HSE06 ΔSCF on r2SCAN+rVV10 geometries gives an O atom (in C5HF6O2; bonded to C, and to Hf of the surface) of reacted hexafluoroacetylacetone (enol) (split into C5HF6O2 (on Hf) and H (on O)) on aminated monoclinic HfO2(001) with 3.8 × 10¹⁴ cm⁻² bridging NH2 and 3.8 × 10¹⁴ cm⁻² bridging OH (at a coverage of 0.95/nm²) (remark: not checked against measurements; the surface is metastable, as it has a lower form; other products may be lower) an O 1s binding energy shift with respect to O bonded to C in Hhfac vapor of -2.59 eV.

LAK ΔSCF on r2SCAN geometries predicts that an O atom (neighbours Ga at 1.92 Å (which has 5 O), Ga at 1.95 Å (3 O), In at 2.19 Å (6 O), In at 2.28 Å (6 O); 3.08 Å from the defect) at an O vacancy with one H 3.2 Å away (charge -1; as H on metal; the missing O was bonded to 2 In, 1 Ga and 1 Zn; the metals nearest to the vacant site are Ga at 1.5 Å, In at 1.9 Å, In at 2.1 Å, Ga at 3.7 Å and In at 3.8 Å) in In-Ga-Zn oxide (amorphous, 4:1:1 metal atomic ratio) (remark: not checked against measurements; a learned potential made the glass; it may ionize in a larger cell; metals trap two of the electrons, and in HSE06 such forms are almost never as stable as charge +1; includes a lasting rearrangement of the glass; without the cell's charged background, about 0.2 eV higher per unit of positive charge) has an EB(O 1s) − ⟨EB(O 1s, defect-free film)⟩ of 0.68 eV.

HSE06 ΔSCF on r2SCAN geometries gives an O atom (neighbours Ga at 1.88 Å (which has 3 O), In at 2.10 Å (5 O), In at 2.15 Å (5 O); 3.01 Å from the defect) at an O vacancy with one H 2.3 Å away (charge -1; as H on metal; the missing O was bonded to 1 In and 2 Ga; the metals nearest to the vacant site are Ga at 1.7 Å, In at 1.7 Å, Ga at 2.2 Å, Zn at 3.2 Å and In at 3.2 Å) in In-Ga-Zn oxide (amorphous, 2:1:1 metal atomic ratio) (remark: not checked against measurements; a learned potential made the glass; it may ionize in a larger cell; metals trap two of the electrons, and in HSE06 such forms are almost never as stable as charge +1; without the cell's charged background, about 0.2 eV higher per unit of positive charge) an EB(O 1s) − ⟨EB(O 1s, defect-free film)⟩ of -0.25 eV.

r2SCAN ΔSCF gives the hydrogen–vacancy complex (H_i–V_O) in alpha-quartz germanium dioxide (space group P3121, #152) (charge -1, atom: O with 1 H at 0.97 Å, 2 Ge at 2.01 to 2.02 Å and 2 O at 2.52 to 2.53 Å, part of the defect) (remark: such values missed their lab check) an O 1s core-level shift (CLS) referenced to the ideal bulk crystal of -0.81 eV, an initial-state term of ΔEB(O 1s) (defective minus perfect crystal) of -0.81 eV and a final-state term of the O 1s CLS (referenced to the defect-free bulk) of 0.00 eV.

LAK ΔSCF on r2SCAN geometries predicts that an O atom (of a hydroxyl; neighbours Ga at 1.91 Å (which has 5 O), In at 2.22 Å (5 O), Ga at 2.30 Å (5 O); H at 1.022 Å; 1.02 Å from the defect) at interstitial H (charge +1; as a hydroxyl; nearest metals Ga at 2.3 Å, In at 2.5 Å, In at 2.5 Å, Ga at 2.6 Å and Ga at 2.8 Å) in In-Ga-Zn oxide (amorphous, 1:4:1 metal atomic ratio) (remark: a learned potential made the glass; without the cell's charged background, about 0.2 eV higher per unit of positive charge) has an EB(O 1s) − ⟨EB(O 1s, defect-free film)⟩ of 1.39 eV.

r2SCAN ΔSCF on r2SCAN+rVV10 geometries predicts that a surface O atom (bonded to 2 H and 2 La; donating 2 H bonds to O; 0.3 Å above the adsorbate-free surface's top heavy atom) beside reacted acetic acid (split into C2H3O2 (on La) and H (on O)) on hydroxylated (0001) surface of hexagonal La2O3 with 10.0 OH groups per nm² (at a coverage of 0.83/nm²) (remark: its lab check passed, but had no case like this; one of several forms of this termination; the surface is metastable, as it has a lower form; the substrate's O line converged slowly; other products may be lower; a little less sure, as it converged slowly) has an O 1s BE shift from the substrate signal of 4.04 eV and a final-state component of the O 1s CLS (referenced to the substrate line) of 1.97 eV.

HSE06 ΔSCF on r2SCAN geometries gives an O atom (neighbours Ga at 1.80 Å (which has 4 O), Ga at 1.87 Å (4 O), In at 2.13 Å (6 O); 2.96 Å from the defect) at an O vacancy holding one H (charge +1; as H on metal; the missing O was bonded to 1 Ga and 3 Zn; nearest metals Zn at 1.8 Å, Zn at 1.8 Å, Zn at 2.2 Å, Ga at 2.7 Å and Zn at 3.3 Å) in In-Ga-Zn oxide (amorphous, 1:1:2 metal atomic ratio) (remark: not checked against measurements; a learned potential made the glass; without the cell's charged background, about 0.2 eV higher per unit of positive charge) an EB(O 1s) − ⟨EB(O 1s, defect-free film)⟩ of 0.93 eV.

HSE06 ΔSCF on r2SCAN geometries gives an O atom (neighbours Zn at 1.96 Å (which has 4 O), Zn at 1.97 Å (4 O), Zn at 2.02 Å (5 O), In at 2.14 Å (6 O)) in amorphous InZnO_x (In/Zn = 1/5) (defect-free, melt-quenched sample 5) (remark: not checked against measurements; a learned potential made the glass) an EB(O 1s) − ⟨EB(O 1s, defect-free film)⟩ of -0.14 eV.

HSE06 ΔSCF predicts that an O atom (bonded to 4 Hf at 2.07 to 2.78 Å; 4.7 Å from the defect's centre; 4.0 Å into the amorphous HfO2 from the interface) at an O vacancy (charge +2; 0.4 Å into the amorphous HfO2 from the interface) in a stack of a-HfO2/a-In3GaZn2O8 stack (remark: atoms' shifts narrowly missed their lab check; one small model of the interface; includes a wider rearrangement of the stack; atoms move off their sites) has a defect-induced shift in the O 1s binding energy of the same atom of 0.68 eV.

r2SCAN ΔSCF gives an O atom (neighbours Ga at 1.82 Å (which has 4 O), In at 2.05 Å (5 O), In at 2.15 Å (6 O); 1.91 Å from the defect) at an O vacancy (charge +2; the missing O was bonded to 2 In, 1 Ga and 1 Zn; nearest metals In at 2.3 Å, In at 2.6 Å, Zn at 2.7 Å, Ga at 2.7 Å and In at 3.4 Å) in amorphous In-Ga-Zn oxide (In:Ga:Zn = 2:3:1) (remark: not checked against measurements; a learned potential made the glass; without the cell's charged background, about 0.2 eV higher per unit of positive charge) an EB(O 1s) − ⟨EB(O 1s, defect-free film)⟩ of 0.78 eV.

HSE06 ΔSCF predicts that an O atom (bonded to 1 C at 1.34 Å and 1 Si at 1.64 Å with an angle of 139°; bonded to the added C; 1.3 Å into the amorphous SiO2 from the interface) at interstitial C (charge -1; spin moment 1 μB; 1.2 Å into the amorphous SiO2 from the interface) in a stack of SiO2 on (1-100) 4H-SiC (remark: atoms' shifts narrowly missed their lab check; one small model of the interface; the mean of any spin-split line) has a defect-induced shift in the O 1s binding energy of the same atom of -0.18 eV.

PBEsol ΔSCF on r2SCAN+rVV10 geometries gives an O atom (bonded to H and Si, and to Ir of the surface; donating an H bond to O) of intact adsorbed SiMe3(OH) on Ir(111)-(2×2)-O (θ = 1/4, fcc sites) (at a coverage of 0.98/nm²) (remark: not checked against measurements) a core-level O 1s binding-energy shift (relative to O bonded to H and Si in gaseous SiMe3(OH), after adding the adsorbate-free surface's work function) of -0.26 eV.

r2SCAN ΔSCF on HSE06 geometries predicts that an O atom (bonded to 2 Si at 1.60 Å with an angle of 158°; 4.2 Å from the defect's centre; 3.0 Å into the amorphous SiO2 from the SiO2/HfO2 interface nearest the channel's upper face) at a Si dangling bond (backed by two Si and one Ge) with added F (charge 0; 0.2 Å into the amorphous SiO2 from the Si0.5Ge0.5/SiO2 interface at the channel's upper face) in a stack of HfO2/SiO2 on Si0.5Ge0.5(001) strained to Si (remark: atoms' shifts narrowly missed their lab check; one small model of the interface; the alloy is an ordered stand-in) has a defect-induced shift in the O 1s binding energy of the same atom of -0.04 eV.

r2SCAN ΔSCF on r2SCAN+rVV10 geometries predicts that an O atom (bonded to H and C; donating an H bond to O) of intact adsorbed HCOOH on clean wurtzite ZnO(10-10) (at a coverage of 0.75/nm²) (remark: not checked against measurements; at best metastable, as a reacted form is lower) has a ΔBE(O 1s) vs. O bonded to H and C in HCOOH(g) of -2.82 eV, an O 1s initial-state CLS relative to the O bonded to H and C in the free HCOOH molecule of -0.55 eV and a ΔEFS(O 1s) relative to O bonded to H and C in gas-phase HCOOH of -2.27 eV.

HSE06 ΔSCF on r2SCAN geometries gives the hydrogen–vacancy complex (H_i–V_Sc) in cubic scandium oxide (space group Ia-3, #206) (charge 0, on the Sc site with 6 O at 2.08 to 2.16 Å, atom: O with 3 Sc at 2.01 to 2.04 Å, 2.4 Å from the defect) (remark: such values missed their lab check) an O 1s core-level shift (CLS) referenced to the ideal bulk crystal of -0.80 eV.

HSE06 ΔSCF predicts that an O atom (bonded to 4 Hf at 2.16 to 2.30 Å; 3.1 Å from the defect's centre; 5.2 Å into the monoclinic HfO2 from the interface) at interstitial H (charge +1; 5.6 Å into the monoclinic HfO2 from the interface) in a stack of monoclinic HfO2(001) on amorphous SiO2 (remark: atoms' shifts narrowly missed their lab check; one small model of the interface) has a defect-induced shift in the O 1s binding energy of the same atom of 0.32 eV.

r2SCAN ΔSCF on HSE06 geometries predicts that an O atom (bonded to 2 Al at 1.78 to 1.79 Å and 1 Hf at 2.04 Å; 3.3 Å from the defect's centre; 1.0 Å into the amorphous Al2O3 from the interface) at interstitial H (charge +1; 0.6 Å into the amorphous HfO2 from the interface) in a stack of amorphous HfO2 on amorphous Al2O3 (remark: atoms' shifts narrowly missed their lab check; one small model of the interface; includes a wider rearrangement of the stack) has an EB − ⟨EB⟩ for O 1s (average taken inside the amorphous Al2O3 without the defect) of 0.79 eV.

r2SCAN ΔSCF predicts that an O atom (neighbours In at 2.11 Å (which has 5 O), In at 2.19 Å (6 O), In at 2.31 Å (6 O), In at 2.34 Å (6 O), In at 2.62 Å (6 O); 2.44 Å from the defect) at an O vacancy (charge +2; the missing O was bonded to 3 In; nearest metals In at 2.2 Å, In at 2.3 Å, In at 2.4 Å, In at 3.1 Å and In at 3.2 Å) in In2O3 in the amorphous phase (remark: not checked against measurements; a learned potential made the glass; without the cell's charged background, about 0.2 eV higher per unit of positive charge) has an EB(O 1s) − ⟨EB(O 1s, defect-free film)⟩ of 0.39 eV.

HSE06 ΔSCF on r2SCAN+rVV10 geometries gives an O atom (in OH; bonded to H, and to Ga of the surface; accepting an H bond from O) of reacted H2O2 (split into OH (on As) and OH (on Ga)) on bare In0.5Ga0.5As(110) (coverage 0.69 per nm²) (remark: not checked against measurements; the alloy is an ordered stand-in; other products may be lower) an O 1s core-level shift (CLS) referenced to the O with H and O as bonded neighbors in isolated gas-phase H2O2 of -5.34 eV.

HSE06 ΔSCF on r2SCAN geometries gives an O atom (neighbours Ga at 1.82 Å (which has 4 O), Ga at 1.85 Å (3 O), Ga at 1.86 Å (5 O); 2.46 Å from the defect) at an O vacancy holding one H (charge -1; as H on metal; the missing O was bonded to 3 Ga; nearest metals Ga at 1.5 Å, Ga at 1.5 Å, Ga at 1.8 Å, Ga at 3.3 Å and Ga at 3.5 Å) in amorphous GaZnO_x (Ga/Zn = 5/1) (remark: not checked against measurements; a learned potential made the glass; metals trap two of the electrons; without the cell's charged background, about 0.2 eV higher per unit of positive charge) an EB(O 1s) − ⟨EB(O 1s, defect-free film)⟩ of -0.09 eV.

LAK ΔSCF on r2SCAN geometries gives an O atom (bonded to 1 Ti at 1.91 Å and 2 Zr at 2.01 to 2.13 Å; 2.5 Å from the defect's centre; 1.9 Å into the orthorhombic Hf0.5Zr0.5O2 from the electrode's outer plane that the polarization points away from) at interstitial O (1.5 Å into the orthorhombic Hf0.5Zr0.5O2 from the electrode's outer plane that the polarization points away from) in a stack of TiN(111)/Hf0.5Zr0.5O2 (orthorhombic)/TiN(111) + 5.6 O/nm² (remark: atoms' shifts narrowly missed their lab check; one small model of the interface; the oxide has a head-to-head domain wall; includes a wider rearrangement of the stack; atoms move off their sites) a defect-induced shift in the O 1s binding energy of the same atom of -0.92 eV.

PBEsol ΔSCF on r2SCAN+rVV10 geometries gives an O atom (in C5H7O2; bonded to C, and to 3 W of the surface) of the adsorbed product of the step Cu(acac)2 → Cu(acac)* + acac* on W(110) (clean surface) (at a coverage of 0.88/nm²) (remark: not checked against measurements; the product may have lower forms) an EB(O 1s) + Φ(adsorbate-free surface) − EB(O 1s of O bonded to 2 H in gas-phase H2O) of -2.61 eV.

HSE06 ΔSCF gives an O atom (bonded to 1 Si at 1.59 Å and 1 Hf at 2.08 Å with an angle of 143°; 3.4 Å from the defect's centre; 1.0 Å into the amorphous HfO2 from the interface) at a Si dangling bond (backed by two Si and one O) with P in place of the Si (charge -2; 0.4 Å into the Si from the interface) in a stack of HfO2 on Si(001) (remark: atoms' shifts narrowly missed their lab check; one small model of the interface; includes a wider rearrangement of the stack) a defect-induced shift in the O 1s binding energy of the same atom of -1.95 eV.

LAK ΔSCF on r2SCAN geometries predicts that an O atom (of a hydroxyl; neighbours Zn at 2.01 Å (which has 4 O), Zn at 2.04 Å (4 O), Zn at 2.24 Å (5 O); H at 0.987 Å; 0.99 Å from the defect) at interstitial H (charge -1; as a hydroxyl; nearest metals Zn at 2.3 Å, Zn at 2.3 Å, Ga at 2.4 Å, Zn at 2.4 Å and Zn at 2.6 Å) in amorphous Ga-Zn oxide (Ga:Zn = 1:5) (remark: a learned potential made the glass; it may ionize in a larger cell; metals trap two of the electrons, and in HSE06 such forms are almost never as stable as charge +1; without the cell's charged background, about 0.2 eV higher per unit of positive charge) has an EB(O 1s) − ⟨EB(O 1s, defect-free film)⟩ of 1.07 eV.

LAK ΔSCF on r2SCAN geometries predicts that an O atom (neighbours In at 2.08 Å (which has 5 O), In at 2.10 Å (6 O), In at 2.13 Å (5 O); 2.38 Å from the defect) at an O vacancy (charge +2; the missing O was bonded to 3 In and 1 Ga; nearest metals In at 2.1 Å, Ga at 2.2 Å, In at 2.3 Å, In at 2.6 Å and Ga at 3.4 Å) in amorphous InGaO_x (In/Ga = 1/1) (remark: not checked against measurements; a learned potential made the glass; without the cell's charged background, about 0.2 eV higher per unit of positive charge) has an EB(O 1s) − ⟨EB(O 1s, defect-free film)⟩ of -0.10 eV.

PBEsol ΔSCF on HSE06 geometries predicts that an O atom (bonded to 2 Al at 1.76 to 1.86 Å and 1 Ga at 2.12 Å; 2.5 Å from the defect's centre; 1.2 Å into the amorphous Al2O3 from the interface) at interstitial H (charge -1; 1.1 Å into the amorphous Al2O3 from the interface) in a stack of amorphous Al2O3 film on a β-Ga2O3(-201) substrate (remark: atoms' shifts narrowly missed their lab check; one small model of the interface; the glass has partly ordered) has a defect-induced shift in the O 1s binding energy of the same atom of -0.89 eV, an O 1s initial-state shift referenced to the same atom without the defect of -1.04 eV and a core-hole screening contribution to the O 1s shift with respect to the same atom in the absence of the defect of 0.15 eV.

HSE06 ΔSCF predicts that an O atom (bonded to 2 Si at 1.64 to 1.65 Å with an angle of 144°; 2.0 Å from the defect's centre; 0.1 Å into the Si from the Si/SiO2 interface at the channel's upper face) at a Si dangling bond (backed by two Si and one O) with added F (charge 0; 0.1 Å into the amorphous SiO2 from the Si/SiO2 interface at the channel's upper face) in a stack of La-doped HfO2/SiO2 gate stack on Si(001) (remark: atoms' shifts narrowly missed their lab check; one small model of the interface) has a defect-induced shift in the O 1s binding energy of the same atom of 0.17 eV.

HSE06 ΔSCF on r2SCAN geometries predicts that an O atom (of a hydroxyl; neighbours In at 2.18 Å (which has 6 O), In at 2.25 Å (6 O); H at 0.967 Å; 0.97 Å from the defect) at interstitial H (charge +1; as a hydroxyl; nearest metals In at 2.7 Å, In at 2.8 Å, In at 3.0 Å, Ga at 3.2 Å and Ga at 3.3 Å) in amorphous InGaZnO4 of low density (5.53 g/cm³) (remark: a learned potential made the glass; includes a lasting rearrangement of the glass; without the cell's charged background, about 0.2 eV higher per unit of positive charge) has an EB(O 1s) − ⟨EB(O 1s, defect-free film)⟩ of 0.91 eV.

LAK ΔSCF on r2SCAN geometries predicts that an O atom (bonded to 1 Si at 1.67 Å and 2 Hf at 2.13 to 2.24 Å; bonded to the added Si; 4.4 Å into the monoclinic HfO2(001) from the electrode's outer plane) at Si on Hf's site (2.9 Å into the monoclinic HfO2(001) from the electrode's outer plane) in a stack of (001)-oriented monoclinic HfO2 between (001)-oriented Ti3AlC electrodes (remark: atoms' shifts narrowly missed their lab check; one small model of the interface; the stack's own moments are left out) has a defect-induced shift in the O 1s binding energy of the same atom of 1.24 eV.

r2SCAN ΔSCF predicts that an O atom (bonded to 1 Si at 1.62 Å and 1 Ti at 1.88 Å with an angle of 95°; bonded to the added Ti; 4.0 Å into the amorphous SiO2 from the electrode's outer plane) at Ti on Si's site (2.1 Å into the amorphous SiO2 from the electrode's outer plane) in a stack of metal-insulator-metal stack (amorphous SiO2, TiN(001) electrodes, O excess of 1.7 atoms/nm²) (remark: atoms' shifts narrowly missed their lab check; one small model of the interface) has a defect-induced shift in the O 1s binding energy of the same atom of -2.17 eV.

r2SCAN ΔSCF predicts that an O atom (neighbours Ga at 1.82 Å (which has 4 O), Ga at 1.89 Å (4 O), Ga at 1.91 Å (4 O); 2.5 Å from the defect) at an O vacancy (charge +2; the missing O was bonded to 2 Ga and 2 Zn; nearest metals Zn at 2.1 Å, Ga at 2.2 Å, Ga at 2.5 Å, Zn at 2.6 Å and Zn at 3.1 Å) in amorphous GaZnO_x (Ga/Zn = 1/2) (remark: not checked against measurements; a learned potential made the glass; includes a lasting rearrangement of the glass; without the cell's charged background, about 0.2 eV higher per unit of positive charge) has an EB(O 1s) − ⟨EB(O 1s, defect-free film)⟩ of 0.98 eV.

r2SCAN ΔSCF predicts that a random atom in In-Ga-Zn oxide (amorphous, 2:1:2 metal atomic ratio) (defect-free) (remark: not checked against measurements; a learned potential made the glass) has an average O 1s binding energy shift of 56 sites with respect to the O average in the defect-free film of -0.05 eV, a XPS binding-energy shift of O 1s from the oxygen average in the defect-free film (lowest value among 56 sites) of -0.74 eV, an O 1s binding energy minus its mean over O atoms in the defect-free film, highest of 56 sites of 0.78 eV, a 1-standard-deviation spread of the O 1s XPS chemical shift over 56 sites of 0.39 eV and an average O 1s BE shift for the 5 sites with 2 Ga and 1 Zn nearest neighbors (vs. the O mean in the defect-free film) of 0.28 eV.